Crystal & System & Method & Remark & ¹¹⁵In nuclear quadrupole coupling constant (C_Q) [MHz] \\
\hline
a-InGaZnO$_4$ at a low density of 5.53 g/cm³ & In atom (bonded to 6 O; 3.82 Å from the defect) at an O vacancy (charge +2; the missing O was bonded to 1 In, 1 Ga and 1 Zn; nearest metals Zn at 2.4 Å, In at 2.5 Å, Ga at 2.7 Å, Zn at 3.0 Å and In at 3.2 Å) & LAK on r²SCAN geometries & such values missed their lab check, which had only other elements; a learned potential made the glass & -177 \\